Calculated properties

crystal, space group, case, method, "closest tantalum–silicon distance, charge state 0 [angstrom]", off-centre displacement of the Ta atom at charge 0 [angstrom], "closest tantalum–silicon distance, charge state -1 [angstrom]", off-centre displacement of the Ta atom at charge -1 [angstrom]
zinc-blende GeSi, No. 216, Ta replacing Si (TaSi), r2SCAN, 2.52, 2.23, 2.45, 2.26